Task: estimate the HSE06 result for the Gd_In defect in bixbyite indium oxide (on the 24d site with 6 O neighbours at a mean 2.19 Å) (remark: this charge state isn't settled).
Answer: Gd–O nearest-neighbour bond length for charge +2 2.23 angstrom, magnitude of the Gd displacement from its lattice site for defect charge +2 0.20 angstrom, Gd–O nearest-neighbour bond length for charge 0 2.23 angstrom and magnitude of the Gd displacement from its lattice site for defect charge 0 0.01 angstrom

Q: What does DD-RSH-CAM give for the Gd_W defect in monoclinic tungsten trioxide (P2_1/c) (remark: this charge state isn't settled)?
A: The Gd–O nearest-neighbour bond length for charge -1 is 2.14 angstrom, the magnitude of the Gd displacement from its lattice site for defect charge -1 is 0.24 angstrom, the Gd–O nearest-neighbour bond length for charge -3 is 2.14 angstrom and the magnitude of the Gd displacement from its lattice site for defect charge -3 is 0.11 angstrom.